DFT results

CoTaTe₂ (P2₁/c, no. 14), compare: structure
functional: LDA against the same structure
ΔE (LDA) relative to the lower-lying structure reported for this attempt: 55 meV atom⁻¹

ZrPtGe (Pnma, no. 62), compare: structure
functional: LDA against the same structure
ΔE (LDA) relative to the lower-lying structure reported for this attempt: -28 meV atom⁻¹